DFT results

MoNbW2, (010)-cut slab, about 9 Å thick (on the ordered crystal's own axes), with Ta for the outermost Mo
functional: MGGAC
work function φ: 4.87 eV

rhombohedral LuO3Y (space group R-3, No. 148)
functional: r2SCAN meta-GGA
E_f: -3.83 eV atom⁻¹

tetragonal PbSeSn4Te4(100) slab (space group I4/mmm, No. 139), 4.4 Å film
functional: r2SCAN meta-GGA
ionization potential: 4.84 eV

triclinic Cu2GeSe3TeZn (space group P1, No. 1)
functional: HSE06 hybrid DFT
remark: doubtful: it includes the strain energy of another functional's geometry
excess enthalpy over a mechanical mixture of I-4 Cu2ZnGeTe4 and I-4 Cu2ZnGeSe4: 12.24 meV/atom

tetragonal PdSb3Zr2 (space group P-4m2, No. 115), neutral zirconium on the antimony site (Zr_Sb) (5-fold site), 24-atom cell, from the pure elements
functional: DFT-LDA
remark: doubtful: it includes the strain energy of another functional's geometry
formation energy: 2.17 eV

Pb2CdO2I2 (space group C2/m), sheet, 1 layer
functional: rVV10
ionization potential: 5.76 eV

monoclinic scandium tantalate (ScTaO4) (space group P2/m, No. 10)
functional: MACE-MPA-0+D3(BJ) (machine-learned potential)
cell volume per atom: 13.3 Å3/atom

tetragonal HfO6Sr2Zr (space group I4/m, No. 87)
functional: HSE06+BSE
exciton binding energy (lowest direct state): 0.555 eV
refractive index n at 589 nm with electron-hole interaction: 2.157

monoclinic Ta5Ti (space group P21/m, No. 11), substitutional tungsten on the titanium site (W_Ti), 1 in 4
functional: OFR2
remark: doubtful: it includes the strain energy of another functional's geometry
substitutional energy: -0.33 eV

hexagonal Au3Cu2In3Pd (space group P-62m, No. 189), neutral copper-site vacancy (V_Cu), 27-atom cell, from the pure elements
functional: WC
remark: doubtful: it includes the strain energy of another functional's geometry
formation energy: 0.14 eV

monoclinic monocalcium aluminate (CaAl2O4) (space group P21/m, No. 11), substitutional sodium on the calcium site (Na_Ca), 1 in 4
functional: WC
remark: doubtful: it includes the strain energy of another functional's geometry
substitutional energy: 4.89 eV

monoclinic thiodithiazyl dichloride (N2S3Cl2) (space group P21, No. 4), isolated sheet, 3 layers
functional: vdW-DF-cx
remark: doubtful
ionization potential: 5.88 eV

Mn2Fe4CoNi5 (space group Pmm2)
functional: PET-OMat-S (machine-learned potential)
cell volume per atom: 11.1 Å3/atom

hexagonal ordered ZrSb0.5P0.5 (space group P63/mmc, No. 194), substitutional scandium on the zirconium site (Sc_Zr), 1 in 16
functional: LAK
electronic density of states near the Fermi level (within about 0.4 eV): 0.343 states/eV per atom

hexagonal CoCuRu2 (space group P-6m2, No. 187), neutral cobalt on the copper site (Co_Cu), 36-atom cell
functional: SOGGA
remark: doubtful
cell spin magnetic moment: 8.841 Bohr magnetons

monoclinic AlAu8(100) slab (space group C2/m, No. 12), 17.6 Å film
functional: HISS
calculated bandgap energy: 0.00 eV